Within r²SCAN, a neutral Mn vacancy in MnFe4Co3 in R-3m (32-atom cell) is found to have a mean outward shift of the defect site's first shell of neighbours of -0.078 Å and a largest shift of a host atom of 0.161 Å. A neutral W vacancy defect (site 1 of 3) in S₉SeTa₂W₃ in R3m (supercell of 45 atoms) was studied in r2SCAN+rVV10, where its mean outward shift of the defect site's first shell of neighbours equals -0.006 Å and its largest shift of a host atom equals 0.421 Å. Within r²SCAN, a neutral Au vacancy defect in AuPtSc in I4mm (supercell of 27 atoms) is found to have a mean outward shift of the defect site's first shell of neighbours of -0.052 Å and a largest shift of a host atom of 0.576 Å. Within r²SCAN, a neutral Pd vacancy defect (7-fold site) in Ag₂Ca₃Pd₇ in C2/m (supercell of 36 atoms) is found to have a mean outward shift of the defect site's first shell of neighbours of -0.061 Å and a largest shift of a host atom of 0.176 Å. Within r²SCAN, a neutral Mg vacancy in MgZn4 in C2/m (30-atom cell) is found to have a mean outward shift of the defect site's first shell of neighbours of -0.101 Å and a largest shift of a host atom of 0.115 Å. Within GGA-PBEsol, a neutral Pd vacancy defect in PdPt₆V in P4/mmm (supercell of 32 atoms) is found to have a mean outward shift of the defect site's first shell of neighbours of -0.042 Å and a largest shift of a host atom of 0.053 Å. Within r²SCAN, a neutral S vacancy defect in FeKSSe in P2 (supercell of 32 atoms) is found to have a mean outward shift of the defect site's first shell of neighbours of 0.395 Å and a largest shift of a host atom of 0.444 Å. A neutral O vacancy defect (4-fold site) in Mg₂O₇V₂ in C2/m (supercell of 33 atoms) was studied in HSE06, where its mean outward shift of the defect site's first shell of neighbours equals 0.270 Å and its largest shift of a host atom equals 0.586 Å.